Simulation summary

compound & space group & theory & worst-axis resistivity scaling figure of merit ρ_0 × λ [×10⁻¹⁶ Ω m²] \\
\hline
Sr2Ni3CuGe4 & P-4m2 & DFT-r2SCAN & 25.0 \\
VW2Ir3 & Pmmm & DFT-r2SCAN & 9.22 \\
Nb12ZnIn3 & Pmmm & DFT-r2SCAN & 13.4 \\
BaAu2Zn & R-3m & DFT-r2SCAN & 30.3 \\